{"formula": "trigonal MoSn4S8Se2", "sg": "P3m1, no. 156", "xc": "r2SCAN+rVV10", "crystal density [g cm⁻³]": 4.826, "nearest-neighbor distance averaged over all atoms [angstrom]": 2.558, "unit-cell edge length a [angstrom]": 3.619, "c [angstrom]": 29.90, "Mo-site bond length averaged over the 6 nearest neighbours [angstrom]": 2.539}
{"formula": "orthorhombic WRu6Si5", "sg": "Cmmm, no. 65", "xc": "r2SCAN", "crystal density [g cm⁻³]": 9.969, "nearest-neighbor distance averaged over all atoms [angstrom]": 2.530, "unit-cell edge length a [angstrom]": 4.129, "b lattice parameter [angstrom]": 12.42, "c [angstrom]": 6.044, "Si-site bond length averaged over the 8 nearest neighbours [angstrom]": 2.552}
{"formula": "Mn3Al4", "sg": "Immm", "xc": "PBEsol", "crystal density [g cm⁻³]": 4.810, "nearest-neighbor distance averaged over all atoms [angstrom]": 2.477, "unit-cell edge length a [angstrom]": 2.662, "b lattice parameter [angstrom]": 4.078, "c [angstrom]": 17.35, "average distance from the Al site to its first coordination shell [angstrom]": 2.501}
{"formula": "orthorhombic Ru6Al5Pb", "sg": "Cmmm, no. 65", "xc": "r2SCAN", "crystal density [g cm⁻³]": 9.324, "nearest-neighbor distance averaged over all atoms [angstrom]": 2.584, "unit-cell edge length a [angstrom]": 4.294, "b lattice parameter [angstrom]": 12.90, "c [angstrom]": 6.098, "Pb-site bond length averaged over the 8 nearest neighbours [angstrom]": 2.685}